Simulation summary

Crystal  Method  Remark  Static dielectric constant
amorphous Ta48Bi29Ge12La11 oxide  r2SCAN  a learned potential made the glass  22.050
non-crystalline Sb0.23Te0.19Se0.58  r2SCAN  -  23.410
non-crystalline As0.15Te0.24Se0.61  r2SCAN  -  13.149
non-crystalline In0.1Sb0.08Te0.82  r2SCAN  -  33.786
non-crystalline Pb0.28Bi0.24Ti0.13Te0.35O1.6  r2SCAN  a learned potential made the glass  26.100
amorphous Sb11Se89  r2SCAN  -  9.379
amorphous Ge74Bi20Al6 oxide  r2SCAN  a learned potential made the glass  9.117
non-crystalline Bi0.57La0.43O1.5  r2SCAN  a learned potential made the glass  22.803
non-crystalline Ge0.33As0.17Te0.5  r2SCAN  a learned potential made the glass  21.853
non-crystalline Ge0.28Te0.72  r2SCAN  a learned potential made the glass  26.047
amorphous Sb6Te70Se24  r2SCAN  -  23.784
amorphous As47Te53  r2SCAN  -  19.994
amorphous Sb47Se29Te24  r2SCAN  a learned potential made the glass  35.343
non-crystalline In0.14Sb0.1Se0.76  r2SCAN  -  14.698
non-crystalline Sb0.15Te0.85  r2SCAN  -  35.689
non-crystalline Ga0.09Se0.91  r2SCAN  -  9.471